Computed values

HSE06 (partly with r2SCAN force constants) + T-matrix and Boltzmann transport gives O_C in 4H-SiC (space group P6₃mc) (4H polytype, hexagonal (h) C site, neutral, O relaxed off the site, 1e20 defects/cm³, averaged over directions) (remark: the same calculation in r2SCAN missed its lab check; from a small supercell, whose images affect the defect strongly) a lattice thermal conductivity at 200 K of 241 W/(m K), a lattice thermal conductivity at 400 K of 125 W/(m K) and a lattice thermal conductivity at 600 K of 89.8 W/(m K).

HSE06 (partly with r2SCAN force constants) + T-matrix and Boltzmann transport gives B_Ga in GaInZnO₄ (space group R3m) (ordered model, neutral, 1e20 defects/cm³, averaged over directions) (remark: the same calculation in r2SCAN missed its lab check; the real, disordered material conducts heat much less well) a lattice thermal conductivity at 200 K of 34.0 W/(m K), a lattice thermal conductivity at 400 K of 15.4 W/(m K) and a lattice thermal conductivity at 600 K of 10.1 W/(m K).